First-principles data

[r²SCAN with HSE06's shift] a-B0.44Si0.25Ge0.23P0.08Ox (remark: a learned potential made the glass): computed E_Tauc = 6.194 eV, index of refraction at 633 nm = 1.518
[r²SCAN] Zr0.51Mo0.49 metallic glass (remark: a learned potential made the glass): electrical resistivity at room temperature from the Kubo-Greenwood formula = 130 μΩ-cm
[HSE06] amorphous Y2O3, Ga on Y's site (remark: this method failed its lab check; a learned potential made the glass; the carrier often lies away from the defect): standard deviation over sites of the +1/0 transition level above the valence band edge = 0.30 eV
[r²SCAN] amorphous titanium-oxygen (33.3 at.% Ti and 66.7 at.% O), substitutional calcium impurity at the titanium site, averaged over sites, EF = E_VBM, chemical potentials from fcc Ca and ω-phase Ti (remark: the same calculation in HSE06 failed its lab check; a learned potential made the glass): formation energy of the 0 charge state = 3.58 eV, formation energy of the -1 charge state = 4.97 eV, formation energy of the -2 charge state = 5.48 eV
[r²SCAN+rVV10] a-Nb0.19Ti0.12Ta0.06Te0.63Ox (remark: a learned potential made the glass; this method failed its lab check; its conductivities tend to be low): kAF (T = 100 K) = 0.340 W m⁻¹ K⁻¹, kAF (T = 150 K) = 0.451 W m⁻¹ K⁻¹, kAF (T = 200 K) = 0.529 W m⁻¹ K⁻¹, kAF (T = 250 K) = 0.585 W m⁻¹ K⁻¹, kAF (T = 400 K) = 0.677 W m⁻¹ K⁻¹, kAF (T = 500 K) = 0.707 W m⁻¹ K⁻¹
[r²SCAN+rVV10] a-Se0.86Te0.09As0.05 (remark: a learned potential made the glass): mass density (ρ) = 4.37 g/cm3
[HSE06] amorphous tantalum-oxygen (28.6 at.% Ta and 71.4 at.% O), substitutional gallium impurity at the tantalum site (remark: this method failed its lab check; a learned potential made the glass; the carrier often lies away from the defect): standard deviation over sites of the -2/-3 transition level above the valence band edge = 0.12 eV, standard deviation over sites of the -2/-4 transition level above the valence band edge = 0.28 eV
[r²SCAN+rVV10] amorphous Nb45Te55 oxide (remark: a learned potential made the glass): mass density (ρ) = 5.006 g/cm3, elastic modulus (E) = 56.881 GPa, mean number of nearest neighbours around a cation = 4.806, average bond distance = 1.961 Å, formation energy relative to the pure elements = -1.955 eV atom⁻¹
[r²SCAN] amorphous indium zinc tin oxide (Zn/(In+Zn+Sn) = 0.33, Sn/(In+Zn+Sn) = 0.21) (remark: a learned potential made the glass): εs = 15.416
[r²SCAN+rVV10] a-Ta0.68Hf0.32Ox (remark: a learned potential made the glass): harmonic lattice specific heat CV at 500 K = 0.337 J/g·K, harmonic lattice specific heat CV at 600 K = 0.350 J/g·K
[r²SCAN+rVV10] a-Zn0.6Si0.2W0.2Ox (remark: a learned potential made the glass): mean Z*_O = -1.88 e, mean Z*_Si = 3.32 e, mean Z*_W = 5.03 e, mean Z*_Zn = 2.23 e
[r²SCAN+rVV10] a-Si0.62Ge0.24B0.14Ox (remark: a learned potential made the glass; this method failed its lab check; its conductivities tend to be low): kAF (T = 600 K) = 0.829 W m⁻¹ K⁻¹